With PBEsol, we obtain for silicon atoms randomly occupying calcium lattice sites in calcium monosilicide (CaSi) (space group Cmcm, #63) (Ca-site fraction 12%, overall site fraction 6.2/100) (remark: many defects may have changed form on relaxing) a typical distance from Ca to the nearest Ca of 3.53 Å, a typical distance from Ca to the nearest Si of 2.99 Å and a typical distance from Si to the nearest Si of 2.41 Å.